Computed values

At the r²SCAN+rVV10 level, a W atom (bonded to 6 F) of intact adsorbed WF6 on fluorinated (1̄11) surface of monoclinic HfO₂ with 18.3 F atoms per nm² (adsorbate coverage of 0.76 per nm²) (remark: the surface is metastable, as it has a lower form; a bond of the surface opens) shows a min. W-F bond distance of 1.82 angstrom, a largest bonded W–F distance of 1.91 angstrom and a height above the topmost non-hydrogen atom of the adsorbate-free surface of 1.9 angstrom.